DFT results

[DFT (r2SCAN)] rhombohedral AlBN2 (R3m, rhombohedral), -1% (0001) biaxial strain: strain along the (0001) plane normal = 0.288 %
[DFT (PBE)] RbScO2 (P63/mmc), -1.5% biaxial strain in the (0001) plane: strain along the (0001) plane normal = 0.513 %
[DFT (PBE)] hexagonal Rh3W (P63/mmc, hexagonal), -1% (0001) biaxial strain: strain along the (0001) plane normal = 0.692 %
[DFT (PBE)] cadmium dolomite (CdMgC2O6), -0.5% (0001) biaxial strain: strain along the (0001) plane normal = 0.554 %
[DFT (PBEsol)] kalsilite (AlKSiO4) (P63, hexagonal), +1% (0001) biaxial strain: strain along the (0001) plane normal = -0.303 %
[DFT (PBEsol)] Ga2NAs (P3m1), -1.2% biaxial strain in the (0001) plane: strain along the (0001) plane normal = 0.610 %
[DFT (LDA)] rhombohedral ordered In0.5Ga0.5Bi (R3m, rhombohedral), +0.8% (0001) biaxial strain: strain along the (0001) plane normal = -0.585 %
[DFT (PBE)] GeSi3 (P3m1), +1.2% biaxial strain in the (0001) plane: strain along the (0001) plane normal = -0.323 %
[r²SCAN+D3(BJ)] W3NbS7Se (P3m1), +1% biaxial strain in the (0001) plane: strain along the (0001) plane normal = -0.336 %
[DFT (PBEsol)] GaAlAs2 (P3m1), -1% biaxial strain in the (0001) plane: strain along the (0001) plane normal = 0.473 %
[rev-vdW-DF2] trigonal Ge2SbGaTe5 (P3m1, trigonal), -0.5% (0001) biaxial strain: strain along the (0001) plane normal = 0.547 %
[DFT (PBEsol)] hexagonal CuIr (P-6m2, hexagonal), +1.5% (0001) biaxial strain: strain along the (0001) plane normal = -1.179 %
[DFT (PBEsol)] Ti2Ni2AlSb (R3m), +1.6% biaxial strain in the (0001) plane: strain along the (0001) plane normal = -1.079 %
[rVV10] Ge5C7 (P3m1), -2% biaxial strain in the (0001) plane: strain along the (0001) plane normal = 0.164 %
[DFT (PBEsol)] rhombohedral AlGa3PAs3 (R3m, rhombohedral), +1% (0001) biaxial strain: strain along the (0001) plane normal = -0.469 %
[PBE+D3(BJ)] trigonal ordered GaSe0.5S0.5 (P3m1, trigonal), -3% (0001) biaxial strain: strain along the (0001) plane normal = 1.567 %
[DFT (r2SCAN)] calcite lutetium borate, +1% (0001) biaxial strain: strain along the (0001) plane normal = -1.222 %
[DFT (PBE)] delta2-molybdenum mononitride, +0.5% (0001) biaxial strain: strain along the (0001) plane normal = -0.285 %
[DFT (PBE)] rhombohedral ZrHfCN (R3m, rhombohedral), -2% (0001) biaxial strain: strain along the (0001) plane normal = 1.209 %
[rev-vdW-DF2] trigonal Si3H (P-3m1, trigonal), +1% (0001) biaxial strain: strain along the (0001) plane normal = -0.592 %
[PBE+D3(BJ)] trigonal SnTaSe4 (P-3m1, trigonal), +1.5% (0001) biaxial strain: strain along the (0001) plane normal = -0.933 %
[DFT (PBEsol)] CdZnAsI (R3m), -3% biaxial strain in the (0001) plane: strain along the (0001) plane normal = 2.192 %
[DFT (PBEsol)] trigonal GePbCSn (P3m1, trigonal), +1.5% (0001) biaxial strain: strain along the (0001) plane normal = -0.735 %
[DFT (PBE)] 3R-copper indium oxide, +1.5% (0001) biaxial strain: strain along the (0001) plane normal = -0.915 %
[DFT (PBE)] hexagonal Al3TiC3 (P63/mmc, hexagonal), +1% (0001) biaxial strain: strain along the (0001) plane normal = -0.558 %
[DFT (r2SCAN)] hexagonal CSi5 (P-6m2, hexagonal), -0.5% (0001) biaxial strain: strain along the (0001) plane normal = 0.158 %
[DFT (r2SCAN)] In4PAsSb2 (P3m1), -0.75% biaxial strain in the (0001) plane: strain along the (0001) plane normal = 0.385 %
[rev-vdW-DF2] rhombohedral SnSb2S2Te2 (R3m, rhombohedral), +2.4% (0001) biaxial strain: strain along the (0001) plane normal = -2.646 %
[DFT (PBEsol)] rhombohedral Zr2Hf2C3N (R-3m, rhombohedral), -1.2% (0001) biaxial strain: strain along the (0001) plane normal = 0.684 %
[DFT (PBE)] NiAs-type chromium monotelluride (P63/mmc, hexagonal), -1% (0001) biaxial strain (remark: not the ground state): strain along the (0001) plane normal = 1.337 %
[DFT (PBE)] Sn3Si5 (R3m), -2% biaxial strain in the (0001) plane: strain along the (0001) plane normal = 0.891 %
[DFT (PBEsol)] rhombohedral MoTi3ZrN5 (R3m, rhombohedral), -2.4% (0001) biaxial strain: strain along the (0001) plane normal = 2.144 %